Computed values

| Crystal | Space group | Functional | Remark | Top optical phonon [cm-1] |
|---|---|---|---|---|
| Hg4ZnSe5 | R3m | PET-OMat-S (machine-learned potential) | without LO-TO splitting | 200 |